Compound; Case; Theory; Remark; Result
atomic O adsorbed on amorphous SiO2 with 4.1 Si-CH3 per nm²; coverage 0.69 per nm²; r2SCAN+rVV10; "one small patch, and a learned potential made the glass; at best metastable, as a reacted form is lower in r2SCAN+rVV10; a bond of the surface opens"; "d_min(O_ads-Si_surf) 1.69 angstrom; minimum O–O bond length, adsorbate to surface 1.47 angstrom"
CH3O adsorbed on Co/Si-terminated CoSi(100); -; rev-vdW-DF2; -; "d_min(O–Si), adsorbate O to surface Si 1.74 angstrom; d_min(O–Co), adsorbate O to surface Co 2.09 angstrom; largest C-H bond length inside the adsorbate 1.11 angstrom; C-O bond length of the adsorbed species 1.44 angstrom"
MoO2Cl2 adsorbed on bare NiSi(010), in the setting Pnma, whose b is the shortest axis; coverage 0.89 per nm², intact; vdW-DF2; "may include a relaxation of the slab itself; the thin slab distorts; the surface is metastable, as it has a lower form"; d_min(O_ads-Si_surf) 1.67 angstrom
OH adsorbed on RhSi(011) (MnP type, b < a < c setting) with Si termination; -; rev-vdW-DF2; -; "d_min(O–Si), adsorbate O to surface Si 1.66 angstrom; O-H bond length of the adsorbed species 0.97 angstrom"
OSiO adsorbed on Si-terminated tetragonal WSi2(112); -; rev-vdW-DF2; the surface itself rearranges; "d_min(O–Si), adsorbate O to surface Si 1.77 angstrom; d_min(Si–W), adsorbate Si to surface W 2.38 angstrom; shortest bond between an Si atom of the adsorbate and an Si atom of the surface 2.49 angstrom; largest O-Si bond length inside the adsorbate 1.67 angstrom"
COOH adsorbed on tetragonal MoSi2(110) with mixed Mo/Si termination; -; rev-vdW-DF2; -; "d_min(O–Si), adsorbate O to surface Si 1.83 angstrom; d_min(C–Mo), adsorbate C to surface Mo 2.15 angstrom; largest O-C bond length inside the adsorbate 1.34 angstrom; O-H bond length of the adsorbed species 0.98 angstrom"
SiH2OCH3 adsorbed on Si-terminated TaSi2(10-12); -; rev-vdW-DF2; the surface itself rearranges; "d_min(O–Si), adsorbate O to surface Si 1.83 angstrom; d_min(Si–Ta), adsorbate Si to surface Ta 2.57 angstrom; shortest bond between an Si atom of the adsorbate and an Si atom of the surface 2.77 angstrom; d_min(H–Ta), adsorbate H to surface Ta 1.94 angstrom; C-H bond length of the adsorbed species 1.10 angstrom; C-O bond length of the adsorbed species 1.46 angstrom"
SiI3OC(CH3)(CHC(CH3)(O)) on the Si-terminated PtSi(011) surface (b < a < c); -; rev-vdW-DF2; a lower, chelated state may have been missed; "d_min(O–Si), adsorbate O to surface Si 1.67 angstrom; d_min(C–Si), adsorbate C to surface Si 1.98 angstrom; maximum C–C bond distance in the adsorbate 1.52 angstrom; largest C-O bond length inside the adsorbate 1.45 angstrom; O-Si bond length of the adsorbed species 1.63 angstrom; largest Si-I bond length inside the adsorbate 2.48 angstrom"
O3 adsorbed on bare CoSi2(111), ending in a Si-Co-Si trilayer; coverage 0.91 per nm², intact; rev-vdW-DF2; at best metastable, as a reacted form is lower in r2SCAN+rVV10; d_min(O_ads-Si_surf) 1.77 angstrom
CH3O adsorbate on (021)-oriented C49 TiSi2 terminated by its Si plane (lattice constants a < c < b); -; rev-vdW-DF2; -; "d_min(O–Si), adsorbate O to surface Si 1.74 angstrom; d_min(O–Ti), adsorbate O to surface Ti 2.12 angstrom; C-H bond length of the adsorbed species 1.10 angstrom; C-O bond length of the adsorbed species 1.44 angstrom"
CH3O on Si-terminated NbSi2(10-12); -; rev-vdW-DF2; -; "d_min(O–Si), adsorbate O to surface Si 1.73 angstrom; d_min(O–Nb), adsorbate O to surface Nb 2.24 angstrom; C-H bond length of the adsorbed species 1.10 angstrom; C-O bond length of the adsorbed species 1.44 angstrom"
MeOH adsorbed on bare Si0.5Ge0.5(100), with buckled dimers (p(2×2)); coverage 0.82 per nm², intact; r2SCAN+rVV10; one random arrangement of the alloy; "d_min(O_ads-Si_surf) 1.92 angstrom; largest Δr(C–O) upon adsorption 0.047 angstrom; largest Δr(O–H) upon adsorption 0.016 angstrom; largest Δr(C–H) upon adsorption -0.008 angstrom"
CO2* on Si-terminated IrSi(011) (setting with b < a < c); -; rev-vdW-DF2; -; "d_min(O–Si), adsorbate O to surface Si 1.72 angstrom; d_min(C–Ir), adsorbate C to surface Ir 2.09 angstrom; d_min(C–Si), adsorbate C to surface Si 2.40 angstrom; largest O-C bond length inside the adsorbate 1.37 angstrom"
OH adsorbed on amorphous Si3N4 with 4.3 NH2 and 4.3 NH per nm²; coverage 0.86 per nm², intact; r2SCAN+rVV10; "one small patch, and a learned potential made the glass; the surface is metastable, as it has a lower form; a bond of the surface opens"; "d_min(O_ads-Si_surf) 1.66 angstrom; min. d(H···O), H-bond with surface N-H as the donor 2.00 angstrom; largest Δr(O–H) upon adsorption -0.003 angstrom"
OSiO on Si-terminated Mo3Si(110); -; rev-vdW-DF2; -; "d_min(O–Si), adsorbate O to surface Si 1.72 angstrom; d_min(Si–Mo), adsorbate Si to surface Mo 2.47 angstrom; shortest bond between an Si atom of the adsorbate and an Si atom of the surface 2.51 angstrom; largest O-Si bond length inside the adsorbate 1.67 angstrom"